Calculated properties

## thallium(I) sulfide in #164
r2SCAN+rVV10 results
net spin moment: 0.0 μB/atom

## Ca<sub>6</sub>InAsO<sub>2</sub> in #225, (110) surface plane, alternative termination
r2SCAN results
surface energy per unit area: 1.2 J m⁻²

## CdI2-type GeI2 in P-3m1
r2SCAN results
electronic contribution to the dielectric constant from r2SCAN: 7.43

## CsLiO (cesium lithium oxide) in #62
HSE06+D3 results
calculated direct gap E<sub>g</sub>^dir: 4.05 eV
calculated density: 4.79 g/cc
energy relative to competing phases: 55 meV per atom

## γ′-trinickel aluminide, (110) surface plane
PBE results
surface energy per unit area: 2.2 J m⁻²

## HfNF in #43
r2SCAN results
modulus of elasticity in shear: 77 GPa
modulus of elasticity: 202 GPa

## Sr<sub>2</sub>CuNiN<sub>2</sub> (strontium copper nickel nitride) in #47
r2SCAN results
average volume per atom: 17 Å3/atom

## ZnTe (dopant: Li, doping density: 10^18.3/cm³, growth: 625 °C at anion share 0.8)
VASP (PBEsol with hybrid band edges) results
log₁₀ of the hole density in cm⁻³: 17.29
solid solubility as log10(atoms/cm³): 20.19
supersaturation of the dopant: -0.258 eV

## BaSc4Au3In in P4/nmm
r2SCAN results
formation enthalpy: -0.7 eV/atom

## copper containing trace niobium at 565 °C under an applied −1.5 GPa
PBEsol results
remark: positive pressure is hydrostatic tension
binding energy of the solute–vacancy pair: 0.0972 eV
solute relaxation volume (ΔV<sub>rel</sub>): 7.94 Å3
attempt frequency Γ<sub>0</sub>: 4.64 THz

## CeNiSi<sub>2</sub> (cerium nickel silicide) in #63
r2SCAN results
net spin moment: 0.0 μB/atom

## Sc<sub>2</sub>ZrTi<sub>2</sub>N<sub>5</sub> (scandium zirconium titanium nitride) in #12
r2SCAN results
formation enthalpy: -2.0 eV/atom

## silver tantalate in #167
r2SCAN+rVV10 results
net spin moment: 0.0 μB/atom

## Hg<sub>2</sub>ScTaO<sub>6</sub> (mercury scandium tantalum oxide) in #148
HSE06 results
calculated direct gap E<sub>g</sub>^dir: 2.90 eV

## Ba<sub>4</sub>Pd<sub>11</sub>Cd<sub>2</sub>H<sub>2</sub> (barium palladium cadmium hydride) in #12, (001) surface plane
r2SCAN results
E<sub>vac</sub> − E<sub>F</sub>: 1.6 eV

## NV⁻ in 3C-SiC with cap Sn at (−2, −2, +2)% strain
ΔSCF r2SCAN results
no-phonon line energy: 1.205 eV